Task: estimate the DFT (r2SCAN) result for Ga2NiFe5 (I4/mmm) (-1% biaxial strain in the (100) plane).
Answer: c 7.465 angstrom, ρ_calc 8.398 g cm⁻³, average distance from each atom to its closest neighbor 2.495 angstrom, minimum distance from Ni to its nearest neighbors 2.495 angstrom, longest Ni bond length in the first coordination shell 2.578 angstrom and out-of-plane strain ε⊥ for the (100) orientation 0.536 %

Task: estimate the DFT (PBEsol) result for SrGeF6 (Fm-3m) (+2.4% biaxial strain in the (111) plane) (remark: without LO-TO splitting).
Answer: highest-frequency Γ mode without LO–TO splitting 628 cm-1

Q: What does DFT (r2SCAN) give for AlB2P2As (Imm2) (at 2.5 GPa) (remark: without LO-TO splitting)?
A: The highest-frequency Γ mode without LO–TO splitting is 726 cm-1.

Task: estimate the mBEEF result for Zr3PtAl3Ge2 (P-62m).
Answer: volume 17.3 Å³/atom